{"compound": "NbSSe", "system": "sheet", "method": "DFT-PBEsol", "remark": "doubtful", "work function [eV]": 5.68}
{"compound": "MoReSe4", "system": "sheet, -1.5% biaxial strain in its plane", "method": "DFT-PBEsol", "work function [eV]": 4.30}
{"compound": "In2SnTe4", "system": "freestanding sheet", "method": "DFT-HSE06", "remark": "doubtful: this k-mesh is coarse for a metal", "work function [eV]": 5.36}
{"compound": "BiCoSbTe4", "system": "freestanding sheet", "method": "DFT-PBE", "remark": "doubtful", "work function [eV]": 4.10}
{"compound": "Cl8CuMg3", "system": "freestanding sheet", "method": "DFT-PBEsol", "work function [eV]": 7.09}
{"compound": "Ta3NbSe8", "system": "sheet", "method": "DFT-PBE", "work function [eV]": 4.82}
{"compound": "CuGeO2", "system": "sheet", "method": "DFT-PBE", "remark": "doubtful", "work function [eV]": 4.89}
{"compound": "WTe2 (tungsten ditelluride)", "system": "freestanding sheet, strained -1.5% along both in-plane axes", "method": "DFT-PBE", "work function [eV]": 4.30}
{"compound": "HfSnS2Se2", "system": "sheet, -2% uniaxial strain in its plane, at right angles to a shortest lattice vector", "method": "DFT-PBEsol", "remark": "doubtful", "work function [eV]": 5.95}
{"compound": "CoO2 (cobalt dioxide)", "system": "freestanding sheet, in-plane uniaxial ε = +0.8%, ⊥ shortest lattice translation", "method": "WC", "work function [eV]": 7.75}
{"compound": "TiSnS2Se2", "system": "sheet, -1% biaxial strain in its plane", "method": "DFT (LDA)", "work function [eV]": 6.00}
{"compound": "TiGeS2Se2", "system": "sheet, on the lattice of SnGeS2Se2", "method": "MS2", "work function [eV]": 6.37}
{"compound": "Si", "system": "sheet", "method": "DFT-r2SCAN", "remark": "doubtful", "work function [eV]": 4.68}
{"compound": "Mo3Nb2VS12", "system": "sheet", "method": "DFT-PBEsol", "work function [eV]": 6.03}
{"compound": "SeSnTe", "system": "freestanding sheet", "method": "DFT-PBEsol", "work function [eV]": 5.27}
{"compound": "STe3V2", "system": "freestanding sheet", "method": "DFT (LDA)", "remark": "doubtful", "work function [eV]": 5.04}
{"compound": "SeTeTi", "system": "freestanding sheet, +1% uniaxial strain along the shortest lattice vector", "method": "DFT (LDA)", "remark": "doubtful", "work function [eV]": 5.20}
{"compound": "PdS6Ta2", "system": "freestanding sheet", "method": "DFT (LDA)", "work function [eV]": 5.77}
{"compound": "VS2 (vanadium disulfide)", "system": "freestanding sheet, in-plane uniaxial ε = -3%, ⊥ shortest lattice translation", "method": "DFT-PBEsol", "work function [eV]": 5.96}
{"compound": "NbS4Ti", "system": "freestanding sheet, lattice fixed to that of NbWS4", "method": "DFT-PBE", "work function [eV]": 6.04}
{"compound": "C (carbon)", "system": "freestanding sheet", "method": "PBE+D3(BJ)", "work function [eV]": 4.41}
{"compound": "ZrSnSe4", "system": "sheet, -1.2% uniaxial strain in its plane, at right angles to a shortest lattice vector", "method": "DFT-PBEsol", "work function [eV]": 5.91}
{"compound": "MoS2Te2W", "system": "freestanding sheet, strained +4.8% along both in-plane axes", "method": "optB88-vdW", "work function [eV]": 4.90}
{"compound": "O6ReW", "system": "freestanding sheet, lattice fixed to that of WMoO6", "method": "DFT-PBEsol", "remark": "doubtful", "work function [eV]": 5.91}